B2GP-PLYP-D3(BJ)//ωB97X-D3(BJ) run on gas-phase dissociation SeH(SMe) → Se(SMe) + H (remark: not checked against measurements) finished: bond dissociation energy D_0 = 2.66 eV
B2GP-PLYP-D3(BJ)//ωB97X-D3(BJ) run on gas-phase dissociation SbH2(OMe) → SbH(OMe) + H (remark: not checked against measurements) finished: bond dissociation energy D_0 = 2.65 eV
r2SCAN-D4//ωB97X-D3(BJ) run on gas-phase dissociation Mo(NtBu)2Br2 → Mo(NtBu)2Br + Br (remark: not checked against measurements) finished: bond dissociation energy D_0 = 3.75 eV
CCSD(T)//ωB97X-D3(BJ) run on gas-phase dissociation Co(acac) → Co + acac, acac: acetylacetonato (remark: not checked against measurements) finished: bond dissociation energy D_0 = 4.09 eV
ωB97M-V//ωB97X-D3(BJ) run on gas-phase dissociation RhCp(CO)(OH2) → RhCp(OH2) + CO (remark: not checked against measurements; far from the other functionals) finished: bond dissociation energy D_0 = 1.89 eV
ωB97M-V//ωB97X-D3(BJ) run on the gas-phase dissociation AlMe(SiMe3) → Al(SiMe3) + CH3 (remark: not checked against measurements) finished: bond dissociation energy D_0 = 2.13 eV
B2GP-PLYP-D3(BJ)//ωB97X-D3(BJ) run on gas-phase dissociation NsBu2 → CH3CH2CHNCH(CH3)CH2CH3 + CH3, parent molecule: di-sec-butylaminyl radical (remark: not checked against measurements) finished: bond dissociation energy D_0 = 0.71 eV
r2SCAN-D4//ωB97X-D3(BJ) run on gas-phase dissociation GeHMe2 → GeHMe + CH3 (remark: not checked against measurements) finished: bond dissociation energy D_0 = 2.13 eV
PBE0-D3(BJ)//ωB97X-D3(BJ) run on gas-phase dissociation GeCl3(dmae) → GeCl3 + dmae, dmae: 2-dimethylaminoethoxo (remark: not checked against measurements) finished: bond dissociation energy D_0 = 3.49 eV
ωB97M-V//ωB97X-D3(BJ) run on the gas-phase dissociation AgI → Ag + I (remark: not checked against measurements; includes a large, rough spin-orbit shift) finished: bond dissociation energy D_0 = 2.46 eV
ωB97M-V//ωB97X-D3(BJ) run on the gas-phase dissociation SnMe2 → SnMe + CH3 (remark: not checked against measurements) finished: bond dissociation energy D_0 = 2.36 eV
PBE0-D3(BJ)//ωB97X-D3(BJ) run on gas-phase dissociation Al(MeCp)Me2 → Al(MeCp)Me + CH3 (remark: not checked against measurements) finished: bond dissociation energy D_0 = 3.16 eV